With LAK on r2SCAN geometries, we obtain for an O atom (bonded to 1 In, 2 Ga and 1 Zn at 1.90 to 2.41 Å) in amorphous In-Ga-Zn oxide (In:Ga:Zn = 1:1:2) (defect-free, quenched sample 8) (remark: such values missed their lab check; a learned potential made the glass) a NQCC C_Q for ¹⁷O of 2.10 MHz. Calculations on the etch step (*N)3Si(NH2) + HCl(g) → (*N)2SiCl(NH2) + *NH (HCl breaking the Si-N back bond) on β-Si3N4(10-10) with 4.5 NH2 and 4.5 NH per nm² (1.32 nm² cell) with HSE06-D3(BJ)//r2SCAN+rVV10 yield a theoretical energy gap E_g of the thin slab with its surface states prior to the reaction of 4.67 eV, an E_HOMO − E_vac of the slab before reaction of -5.52 eV, a vacuum-referenced lowest unoccupied eigenvalue of the slab prior to the step of -0.85 eV and a theoretical E_gap (thin slab, incl. surface states, products adsorbed) of 4.45 eV. With r2SCAN with half a core hole, we obtain for the mean spectrum of 8 random O atoms in amorphous In-Zn oxide (In:Zn = 5:1) (defect-free, quenched sample 1, 1 eV broadening, energy scale calibrated to ZnO's measured peak) (remark: not checked against measurements; a learned potential made the glass) an O K-edge XAS peak cross-section (1st of 2 peaks) of 1.07 Mb and an oxygen K-edge photoabsorption cross section at peak 2 of 2 of 0.89 Mb. With RPBE-D3//r2SCAN+rVV10, we obtain for RuO₄ on aminated m-HfO₂(001) (3.8 bridging NH₂ and 3.8 bridging OH per nm²) (molecular adsorption, coverage 0.95 nm⁻²) (remark: not checked against measurements; the surface is metastable, as it has a lower form) a binding energy to the surface (negative if bound) of -0.65 eV. Calculations on a Ga atom (bonded to 4 O at 1.81 to 1.95 Å) (the lower in coupling of 2 such) in a-GaZnO (Ga:Zn = 1:1) (pristine structure from quench run 5) with LAK on r2SCAN geometries (remark: such values missed their lab check; a learned potential made the glass) yield a ⁷¹Ga QCC (C_Q) of -17.8 MHz. With LAK on r2SCAN geometries, we obtain for an O atom (bonded to 3 In and 1 Zn; 3.64 Å from the defect) at an O vacancy with one H 4.2 Å away (charge +1; as H on metal; the missing O was bonded to 3 In and 1 Zn; the metals nearest to the vacant site are In at 2.0 Å, In at 2.3 Å, In at 2.5 Å, Zn at 2.6 Å and Zn at 2.6 Å) in amorphous In-Zn oxide (In:Zn = 1:1) (remark: such values missed their lab check; a learned potential made the glass) a NQCC C_Q for ¹⁷O of 1.83 MHz. With DFT-HSE06, we obtain for Ga in an interstitial position in bixbyite scandium(III) oxide (at the global minimum of its migration energy profile) (remark: not checked against measurements) a lowest principal value of the elastic dipole tensor for q = +3, E_F = E_VBM (positive = expansive) of 8.9 eV, an intermediate principal component of the defect elastic dipole in charge state +3, Fermi energy at the valence-band maximum, positive for a defect that expands the host of 8.9 eV and a largest principal elastic dipole component, q = +3, Fermi level referenced to and set at the VBM (positive sign for lattice dilation) of 12.2 eV. Calculations on an H atom (of a hydroxyl; nearest O at 0.983 and 1.79 Å; its O has In at 2.06 Å (which has 6 O), In at 2.42 Å (5 O)) at interstitial H (charge +1; as a hydroxyl; nearest metals Ga at 2.4 Å, In at 2.6 Å, Zn at 2.9 Å, In at 3.1 Å and In at 3.2 Å) in amorphous indium gallium zinc oxide with an atomic ratio of In:Ga:Zn = 5:1:6 with LAK on r2SCAN geometries (remark: such values missed their lab check, which had only other elements; a learned potential made the glass) yield a ²H quadrupolar coupling constant (C_Q) of 0.234 MHz and an EFG tensor asymmetry of 0.08. Calculations on Ru(EtCp)2 adsorbed on bare cubic TaN(100), distorted (molecular adsorption, coverage 0.65 nm⁻²) with r2SCAN+rVV10 (remark: this method missed its lab check; a lower magnetic state wasn't used; partly dissociated, with a bond stretched by over 18%; the thin slab distorts; the surface is metastable, as it has a lower form; a bond of the surface opens) yield a binding energy to the surface (negative if bound) of -1.35 eV. Calculations on an excess Ir atom in non-crystalline CaMgSi₂O₆ (charge state q = 0, lowest-energy site per supercell, averaged over supercells) with DFT-r2SCAN (remark: not checked against measurements; a learned potential made the glass) yield an E_sol (ref. bulk Ir) of 3.79 eV and a formation energy with μ_Ir set to the energy of an isolated Ir atom of -3.32 eV. With harmonic transition-state theory on RPBE//rev-vdW-DF2, we obtain for the reaction HfCp2Cl2* + H* → HfCpCl2* + CpH* on Hf/N-terminated HfN(100) (remark: only an estimate, as no saddle converged) a log10(k_rev/s⁻¹) at 300 °C, per site at unit coverages of -2.2. With HSE06-D3(BJ)//r2SCAN+rVV10, we obtain for the etch step *ZnF + *O + HF(g) + H2O(g) → *ZnF-F + *O-H + H2O(g), where F is shared with Zn and Zn (HF splitting its H-F bond over ZnF and O, with H2O as the proton's relay) on fluorinated wurtzite ZnO (0001) surface carrying 5.6 bridging F atoms per nm² (initial O–Zn bond lengths of 1.94, 2.01, 2.04 and 2.05 Å for one O at the site, 1.08 nm² cell) (remark: the polar slab has an unscreened field; the saddle covers only a later part of the step) a theoretical thin-slab band gap including surface states at the transition state of 2.96 eV.